Computed values

Task: estimate the HSE06 result for LaBiAl2O6 (Imm2) (-3% uniaxial strain along [100]).
Answer: a-axis lattice constant 5.204 Å, b lattice parameter 7.609 Å, length of lattice vector c 5.421 Å, mass density 7.702 g/cm3, mean nearest-neighbour (NN) spacing 1.972 Å and shortest center-to-vertex distance in the Bi coordination polyhedron 2.350 Å

Task: estimate the TPSS result for Al₃As₂P (I4̄m2, no. 119).
Answer: theoretical electronic band gap 1.54 eV